DFT results

r²SCAN predicts that F on O's site next to Si on Hf's site in HfZrO4 [Pc] (an ordered alloy) (remark: some electrons of F_O–Si_Hf(-5) may be the host's own; F_O–Si_Hf(-5) may not be converged) has a metastable transition level above valence band (-4/-5) of 4.67 eV.

r2SCAN+U predicts that a statistically disordered mixed crystal of Ni0.938Zn0.062O [Fm-3m] has a mean nearest neighbour distances (Ni–O) of 2.09 Å and a mean nearest neighbour distances (Zn–O) of 2.11 Å.

r²SCAN gives C on O's site next to Ga on Si's site in α-quartz SiO2 [P3221] (remark: C_O–Ga_Si(+1) has rearranged away from the named sites; C_O–Ga_Si can rearrange into a lower defect) a metastable transition level above valence band (+2/+1) of 0.33 eV.

HSE06 gives F on O's site in Ra2In2O5 [Ima2] (site 8c at 0.01 0.75 0.25) a transition level above valence band (+1/0) of 1.87 eV and a transition level below conduction band (+1/0) of 0.01 eV.